At the hybrid DFT (HSE06) level, tetragonal Co2VGe2 (#139) (remark: doubtful: the cells may be in different spin or electronic states, so their differences needn't come from the stated change) shows a net spin moment of 0.61 μ_B/atom.